Simulation summary

In2O3:I (Ia-3, [I] = 9.5×10²⁰ cm⁻³, 2.08% of O sites), periodic dopants in the neutral charge state, lattice vectors of the r2SCAN-relaxed undoped host; r2SCAN meta-GGA (remark: not checked against measurements); change from spin-orbit coupling in the Fermi level's depth in the band (undoped host with as many electrons in rigid bands) -0.001 eV
HfZrO4 (Pc), Y on Hf's site next to Y on Zr's site, polar orthorhombic phase, Hf and Zr in alternate (001) planes, charge -1, spin 1/2, about C1 symmetry, nucleus: O with 1 Hf at 2.06 Å, 1 Zr at 2.11 Å and 2 Y at 2.20 to 2.98 Å, 2.66 Å from the atom with the most spin; r²SCAN on HSE06 geometries (remark: this charge is never the stable one); quadrupole coupling eQVzz/h of ¹⁷O 1.65 MHz; net spin on the atom (in its Voronoi cell) 0.075 electrons
Ti(CH3)Cl on Al(CH3)-covered, Al-terminated Al3Ti(110) (Al(CH3) coverage 5.7 nm⁻²), 1.4 nm² of surface per periodic cell; RPBE//rev-vdW-DF2 (remark: the same calculation in rev-vdW-DF2 missed its lab check on clean surfaces; the layer has a lower arrangement that the search missed; the search may have missed a lower arrangement of the layer); formation energy (against Ti(s), CH4(g), HCl(g) and H2(g)) -0.41 eV; change in adsorption energy from the clean surface (positive if weaker) 0.56 eV
wurtzite GaN (P63mc), In on Ga's site next to Mn on Ga's site, charge 0, spin 2, about Cs symmetry, nucleus: In with 4 N at 2.10 to 2.14 Å, part of the defect, 3.18 Å from the atom with the most spin; HSE06 hybrid DFT (remark: the isotropic part lacks core polarization); isotropic ¹¹⁵In hyperfine coupling a 19.4 MHz; axial ¹¹⁵In hyperfine coupling b (A∥ = a + 2b) 0.60 MHz
a single H adatom on Mo(211); r²SCAN+rVV10 (remark: the slab's magnetism may be an artefact); distance to the nearest Mo atom (at its lowest site) 1.89 Å; height above the clean surface's outermost atom (at its lowest site) 1.38 Å; Bader charge (at its lowest site) -0.50 e; magnitude of its Hirshfeld spin moment (at its lowest site) 0.00 μB
amorphous In-Zn oxide (In:Zn = 1:1), O atom (bonded to 2 In and 2 Zn; 3.16 Å from the defect) at an O vacancy (charge +2; the missing O was bonded to 4 In; nearest metals In at 1.7 Å, In at 2.5 Å, In at 2.7 Å, In at 2.7 Å and Zn at 3.5 Å); r2SCAN meta-GGA (remark: not checked against measurements; a learned potential made the glass; the structure isn't a minimum in HSE06; without the cell's charged background, about 0.2 eV higher per unit of positive charge; with the core hole its sign may differ); initial-state O 1s binding-energy shift (relative to its element's mean in the defect-free film) 0.61 eV; initial-state O 1s binding-energy shift (relative to the same atom without the defect) 0.23 eV
bare monoclinic HfO2(-111), F atom (bonded to C; F-C 1.37 Å) of intact adsorbed hexafluorobutadiene, coverage 0.76 per nm²; r²SCAN+rVV10 (remark: at best metastable, as a reacted form is lower); height above the adsorbate-free surface's top heavy atom 1.7 Å
non-crystalline In–Ga–Zn oxide with [In]:[Ga]:[Zn] = 1:3:2, Ga atom (bonded to 4 O; 2.40 Å from the defect) at interstitial H (charge +1; as a hydroxyl; nearest metals Ga at 2.3 Å, Ga at 2.4 Å, Zn at 2.5 Å, Zn at 2.9 Å and Ga at 3.1 Å); r2SCAN meta-GGA (remark: such values missed their lab check; a learned potential made the glass; includes a lasting rearrangement of the glass); quadrupole coupling C_Q of ⁷¹Ga -12.3 MHz; field-gradient asymmetry η 0.81
F on O's site in amorphous In-Ga-Zn oxide (In:Ga:Zn = 10:1:1), at an O site originally bonded to In at 2.11 Å, In at 2.18 Å, In at 2.20 Å, In at 2.44 Å; HSE06 (relaxed in HSE06) (remark: a learned potential made the glass; not checked against measurements; one site in one model); Fermi level, counted upwards from the conduction band minimum, at which the ion takes two electrons and parts into a neutral O vacancy and a distant ion (charge +1) 1.02 eV
alpha-quartz SiO2, arsenic-carbon pair (As_Si–C_O), total magnetic moment 1 μB for q = +2 and 0 μB for q = +1; DD-r²SCAN (remark: it has rearranged away from the named sites; the same atoms are lower as another defect); mass-weighted displacement ΔQ between the charge states (+2/+1) 3.02 amu^½ Å; largest displacement of an atom between the charge states (+2/+1) 0.21 Å
gas-phase formation of SiBr(OH)3 and HBr from SiBr2(OH)2 and H2O by protonolysis; r²SCAN-D4//ωB97X-D3(BJ) (remark: the same calculation in ωB97M-V missed its lab check on activation energies; part of the path wasn't followed, so the barrier may be higher); activation enthalpy at 298 K (from separated reactants, singlet path) 38.6 kJ/mol
Si vacancy near the Al2O3/Si(001) interface, 4.6 Å into the Si from interface 2, the lower (001) face of Si against Al2O3, at a site bonded to 4 Si; HSE06 hybrid DFT (remark: one site in one model; this method missed its lab check); isotropic Si-29 hyperfine coupling of the atom with the most spin (charge state +1) -278.1 MHz
ZrC (Fm-3m), Re on Zr's site, rich limits set by the pure elements or spontaneous vacancies, ignoring other compounds; optB86b-vdW on r²SCAN geometries (remark: not checked against measurements); solution energy (Zr-rich, Re from bulk Re) 2.26 eV; solution energy (C-rich, Re from bulk Re) 1.07 eV
SiCl4* on Rh(100); r²SCAN+rVV10//rev-vdW-DF2 (remark: the same calculation in rev-vdW-DF2 missed its lab check); adsorption energy (negative if bound) -0.86 eV; formation energy (against HCl(g), SiH4(g) and H2(g)) -4.18 eV
otherwise clean pseudomorphic Si0.5Ge0.5(001)-2×1 on Si (−2.0% in-plane strain), reaction AsH2* → AsH* + H* (decomposition of an adsorbed fragment; the group's H moves to a surface Si atom that is two bonds from its site, and its As atom bonds to a surface Ge atom that is two bonds from its site) at the two atoms of one dimer (Si-AsH2 and Si-H), cell cross-section 2.36 nm² parallel to the surface; r²SCAN+rVV10 (remark: one random arrangement of the alloy; the reference surface relaxed to a lower form); zero-point correction to the activation barrier -0.10 eV
interstitial C near the nitrided SiO2/4H-SiC(11-20) interface, located 0.1 Å from interface 2 within a-SiO2, at q = +2 bonded to 1 H + 1 N + 1 Si, at q = -2 bonded to 1 O + 2 Si; HSE06 hybrid DFT (remark: one site in one model; the defect moves or rebonds away from this site; this method missed its lab check); vertical level above valence band of 4H-SiC (charge +2 to +1) 1.14 eV; relaxation energy after the vertical transition (charge +2 to +1) 0.94 eV; mass-weighted displacement ΔQ between the charge states (+2/+1) 2.2 amu^½ Å